DFT results

Compound  Case  Theory  Remark  Energy relative to the polar Pca21 film [meV per formula unit]
monoclinic (P21/c) ZrO2 with Er on 6.25% of the cation sites and compensating vacancies on 1.56% of the O sites  clamped to the polar phase's (001) plane at 0% biaxial strain, in its own lowest orientation, one quasi-random Zr30Er2O63 cell  LDA  not checked against measurements  -23.9
Sn-doped t-HfO2 (P42/nmc, 6.25% Sn on cation sites)  in-plane lattice fixed to the polar phase's (111) plane at +2% biaxial strain, most stable orientation of this phase, one Hf30Sn2O64 special quasirandom structure  HSE06 on r2SCAN+rVV10 geometries  the same calculation in r2SCAN+rVV10 missed its lab check; the tetragonal cell is distorted, and is tetragonal only on average  43.6
monoclinic Hf0.5Zr0.5O2 (P21/c) alloyed with Sn at 6.25% of the metal sites  in-plane lattice fixed to the polar phase's (001) plane at +2% biaxial strain, most stable orientation of this phase, one Hf15Zr15Sn2O64 special quasirandom structure  r2SCAN  not checked against measurements  -79.5
antipolar orthorhombic (Pbca) Hf0.5Zr0.5O2 with Er on 6.25% of the cation sites and compensating vacancies on 1.56% of the O sites  clamped to the polar phase's (111) plane at +2% biaxial strain, in its own lowest orientation, one quasi-random Hf15Zr15Er2O63 cell  r2SCAN  not checked against measurements  -4.9